Task: estimate the r2SCAN result for Hf3S4Te2 [P3m1].
Answer: N(E) within ~0.2 eV of EF 0.190 states/eV per atom

Q: What does HSE12s give for cubic B1 Hf4 P3 [Pm3̄m]?
A: The N(E) within ~0.2 eV of EF is 0.266 states/eV per atom.

Task: estimate the HSE06 result for tetragonal Nb1 Ru1 [P4/nmm].
Answer: N(E) within ~0.2 eV of EF 0.513 states/eV per atom

Task: estimate the HSE06 result for tetragonal Mo1 Ta1 W6 [P4/mmm].
Answer: N(E) within ~0.2 eV of EF 0.303 states/eV per atom

Q: What does r2SCAN give for cubic Al1 Mn1 Nb1 Ni1 [F4̄3m] (lattice parameters set to NbMnIrAl values)?
A: The N(E) within ~0.2 eV of EF is 1.226 states/eV per atom, the average Fermi velocity is 1.977 10⁵ m/s, the spin polarization ratio near the Fermi energy is -57.24 %, the Voigt–Reuss–Hill shear modulus is 43.65 GPa, the Young's modulus (Voigt–Reuss–Hill average) is 115.5 GPa and the C11 is 130.4 GPa.

Task: estimate the r2SCAN result for InN [P-6m2].
Answer: N(E) within ~0.2 eV of EF 0.104 states/eV per atom

Task: estimate the SCAN+rVV10 result for monoclinic Cr2 Mn1 [C2/m] ((010) plane strained biaxially by +3%).
Answer: N(E) within ~0.2 eV of EF 1.164 states/eV per atom

Task: estimate the MS-PBEl result for hexagonal Co1 In2 Sn1 [P6₃/mmc].
Answer: N(E) within ~0.2 eV of EF 0.513 states/eV per atom, spin polarization ratio near the Fermi energy -0.82 % and largest local magnetic moment (spin contribution) 1.054 μB

Q: What does PBEsol give for triclinic Ge4 Ir1 Pd2 [P1̄] ([001] axis strained uniaxially by +1%) (remark: doubtful: it relaxed to a cell whose proportions differ from the given one's by over 8%)?
A: The N(E) within ~0.2 eV of EF is 0.297 states/eV per atom, the energy difference ΔE with respect to the unstrained lattice is 0.951 meV per atom and the σ (uniaxial, tension positive) is 1.937 GPa.

Task: estimate the HSE06 result for hexagonal Al1 Ir1 Zr1 [P6̄2m] (lattice parameters set to ZrIrSn values).
Answer: N(E) within ~0.2 eV of EF 0.500 states/eV per atom

Task: estimate the MS0 result for MnP-type tungsten monophosphide [Pnma] ([010] axis strained uniaxially by +0.75%).
Answer: N(E) within ~0.2 eV of EF 0.370 states/eV per atom

Task: estimate the HSE03 result for tetragonal Ag1 Ge2 Ti1 [P4/nmm].
Answer: N(E) within ~0.2 eV of EF 0.465 states/eV per atom

Task: estimate the PBEsol result for tetragonal Ga1 Ge1 Mn6 [P4/mmm].
Answer: N(E) within ~0.2 eV of EF 0.936 states/eV per atom, spin polarization ratio near the Fermi energy -8.24 % and largest local magnetic moment (spin contribution) 2.803 μB

Task: estimate the r2SCAN result for monoclinic Au5 Cu1 [P2/m].
Answer: N(E) within ~0.2 eV of EF 0.262 states/eV per atom

Q: What does rSCAN give for cubic NbN (niobium(III) nitride) [Fm3̄m] (at 1.5 GPa) (remark: doubtful)?
A: The N(E) within ~0.2 eV of EF is 0.431 states/eV per atom.

Task: estimate the PBEsol result for cubic Al1 Cu1 Ru1 Zr1 [F4̄3m].
Answer: N(E) within ~0.2 eV of EF 0.603 states/eV per atom, average Fermi velocity 4.348 10⁵ m/s, Voigt–Reuss–Hill shear modulus 46.76 GPa, Young's modulus (Voigt–Reuss–Hill average) 128.5 GPa, C11 205.6 GPa and C12 152.4 GPa

Q: What does LDA give for tetragonal Ni1 V1 [P4/mmm] (+1% strain along [001], no Poisson relaxation)?
A: The N(E) within ~0.2 eV of EF is 0.929 states/eV per atom and the average Fermi velocity is 3.633 10⁵ m/s.

Task: estimate the AM05 result for rhombohedral Co3 Zn4 [R3̄m] (remark: doubtful: the cells may differ in a second way, such as a distortion that only some of them made, so their differences needn't come from the stated change).
Answer: N(E) within ~0.2 eV of EF 1.062 states/eV per atom

Q: What does HSE06 give for trigonal Mo1 S6 Sn1 Ti1 [P3m1] (lattice parameters set to SnZrMoS₆ values)?
A: The N(E) within ~0.2 eV of EF is 0.164 states/eV per atom.

Task: estimate the PBEsol result for monoclinic Ag1 Cu2 In5 [Cm] (remark: doubtful: the k-mesh, or the interpolation on it, may be too coarse).
Answer: N(E) within ~0.2 eV of EF 0.321 states/eV per atom

Task: estimate the optB88-vdW result for hexagonal As2 La2 Pd1 [P6₃/mmc] ((0001) plane strained biaxially by +2%).
Answer: N(E) within ~0.2 eV of EF 0.149 states/eV per atom

Q: What does r2SCAN give for CoAu5In2 [Pmm2]?
A: The N(E) within ~0.2 eV of EF is 0.565 states/eV per atom, the spin polarization ratio near the Fermi energy is -44.73 % and the largest local magnetic moment (spin contribution) is 1.935 μB.

Task: estimate the PBEsol result for tetragonal Ca1 Sb2 Sc1 [I4/mmm].
Answer: N(E) within ~0.2 eV of EF 0.803 states/eV per atom

Task: estimate the vdW-DF-cx result for monoclinic Co1 Ga1 Ge1 Sc2 [C2/m] ([100] axis strained uniaxially by -4.5%).
Answer: N(E) within ~0.2 eV of EF 0.651 states/eV per atom

Q: What does r2SCAN give for monoclinic Co3 Ni2 Pt1 [P2/m] (+2.25% strain along [010], no Poisson relaxation)?
A: The N(E) within ~0.2 eV of EF is 0.774 states/eV per atom, the spin polarization ratio near the Fermi energy is -64.47 %, the largest local magnetic moment (spin contribution) is 2.082 μB, the energy difference ΔE with respect to the unstrained lattice is 7.743 meV per atom and the σ (uniaxial, tension positive) is 9.033 GPa.

Task: estimate the HSE06 result for rhombohedral Ga3 Ge2 [R3̄m] (lattice parameters set to Ga₃Sn₂ values).
Answer: N(E) within ~0.2 eV of EF 0.416 states/eV per atom

Task: estimate the vdW-DF2 result for trigonal Al2 Hf2 Ni3 Pd1 [P3m1] ([112̄0] axis strained uniaxially by -0.5%).
Answer: N(E) within ~0.2 eV of EF 0.614 states/eV per atom

Task: estimate the LDA result for rhombohedral Na1 Se4 U1 [R3̄m].
Answer: N(E) within ~0.2 eV of EF 0.993 states/eV per atom

Q: What does PBEsol give for rhombohedral Al1 Co4 Ga3 [R3̄m]?
A: The N(E) within ~0.2 eV of EF is 0.646 states/eV per atom.

Q: What does SCAN give for hexagonal Bi1 Co1 Sb1 Y6 [P6̄] (remark: doubtful: the average over energy may be far from the value at the Fermi level itself, and can even change the other way)?
A: The N(E) within ~0.2 eV of EF is 1.228 states/eV per atom.

Task: estimate the PBEsol result for hexagonal Cu6 Ge1 Pt1 [P6̄m2].
Answer: N(E) within ~0.2 eV of EF 0.293 states/eV per atom

Q: What does rMGGAC give for MoIr2 [P6/mmm] (on the lattice of MoNi2)?
A: The N(E) within ~0.2 eV of EF is 0.687 states/eV per atom.